Calculated properties

r²SCAN run on Si, point defect N_Si, uncharged, unpaired electrons: 1, N shifted off its ideal site finished: N off-centering distance d_off = 0.59 Å
r²SCAN run on AlAs, point defect N_As, electrically neutral finished: N off-centering distance d_off = 0.00 Å
r²SCAN run on ZnInGaO4 (R3m), N on O's site, ordered model, (3 Ga + 1 Zn)-coordinated O site, neutral, 1 unpaired electron finished: N off-centering distance d_off = 0.02 Å
r²SCAN run on zinc-blende AlP (F4̄3m, cubic), point defect N_P, electrically neutral finished: N off-centering distance d_off = 0.00 Å